Computed values

At the r2SCAN level, Si substituting for N in Cu3N [Pm-3m] (1 in 8) shows a ⟨d⟩ from the doped site to its 6 NNs of 2.322 Å and an atomic volume change ΔΩ/Ω$_{0}$ of -0.155 %.